[r2SCAN] monoclinic HfPbGeO5 (C2/c): formation energy from the elements = -2.44 eV/atom
[r2SCAN] IrTeSe2 (P1): formation energy from the elements = -0.23 eV/atom
[r2SCAN] trigonal W2SmCsO8 (P-3m1): formation energy from the elements = -2.71 eV/atom
[r2SCAN] tetragonal In4Ag4Ca (I4/m): formation energy from the elements = -0.13 eV/atom
[r2SCAN+rVV10] monoclinic C12H12N6O2 (P21/c): formation energy from the elements = 0.00 eV/atom
[r2SCAN+rVV10] orthorhombic UHgCl5 (Imma): formation energy from the elements = -1.60 eV/atom
[r2SCAN+rVV10] orthorhombic In2PrCl5 (Pnma): formation energy from the elements = -1.88 eV/atom
[r2SCAN] LaRhHg (Cmcm): formation energy from the elements = -0.69 eV/atom